First-principles data

r²SCAN predicts that a-HfSiO4 with a Pt3Co metal gate (remark: a learned potential made the glass) has a work function of the separated electrode of 5.24 eV and a work of adhesion W_ad for rigid separation of 0.880 J/m^2.

r²SCAN predicts that a-Al2O3 with a HfPt metal gate (remark: a learned potential made the glass) has a work function of the separated electrode of 3.69 eV and a work of adhesion W_ad for rigid separation of 3.29 J/m^2.

r²SCAN gives a-HfO2 with an Au3Al metal gate (remark: a learned potential made the glass) a work function of the separated electrode of 4.55 eV and a work of adhesion W_ad for rigid separation of 1.36 J/m^2.

r²SCAN gives a-HfO2 with a Ca3Ir metal gate (remark: a learned potential made the glass) a work function of the separated electrode of 2.83 eV.

r²SCAN gives Ru3Ti on amorphous ZrO2 (remark: a learned potential made the glass) a work function of the separated electrode of 4.05 eV and a work of adhesion W_ad for rigid separation of 2.81 J/m^2.

r²SCAN gives a-HfO2 with an AuCa metal gate (remark: a learned potential made the glass) a work function of the separated electrode of 2.80 eV and a work of adhesion W_ad for rigid separation of 2.27 J/m^2.

r²SCAN predicts that a-Al2O3 with an AlIr metal gate (remark: a learned potential made the glass) has a work function of the separated electrode of 4.27 eV and a work of adhesion W_ad for rigid separation of 2.02 J/m^2.

r²SCAN predicts that Ba3Al on amorphous HfSiO4 (remark: a learned potential made the glass) has a work function of the separated electrode of 2.28 eV.